DFT results

reaction RhCp(CO)2* → Rh(cyclo[CCHCHCHCH])(CO)2* + H* on Rh(211) precovered with 7.3 CO per nm², 1.78 nm² cell by r2SCAN+rVV10//rev-vdW-DF2 (remark: the same calculation in rev-vdW-DF2 missed its lab check on clean surfaces' barriers; the barrier may be too high, as the path starts above the reactants' lowest state; the slab's lower magnetic state isn't used) → reaction barrier measured from the adsorbed reactant 1.12 eV, transition-state energy relative to the gas-phase reactant -2.99 eV
formation of CHOH* and O* from HCOOH* on the Ir(111) slab with Cp preadsorbed at a surface density of 1.9 nm⁻², 1.61 nm² cell by optB88-vdW//rev-vdW-DF2 (remark: the same calculation in rev-vdW-DF2 missed its lab check on clean surfaces' barriers; the layer has a lower arrangement that the search missed) → reaction barrier measured from the adsorbed reactant 0.78 eV, reverse barrier referenced to the products adsorbed separately 0.60 eV